Simulation summary

With DFT-r2SCAN, we obtain for Mg4TiN4 (space group P-1) a net magnetization of 0.00 Bohr magnetons per atom. With DFT-r2SCAN, we obtain for RuZn6 (space group Fm-3m) a net magnetization of 0.00 Bohr magnetons per atom. Calculations on Ti2SnO5 (space group Pmmn) with DFT-HSE06 yield a net magnetization of 0.00 Bohr magnetons per atom. With DFT-r2SCAN, we obtain for Li8SiO6 (octalithium silicate) (space group P63cm) a net magnetization of 0.00 Bohr magnetons per atom.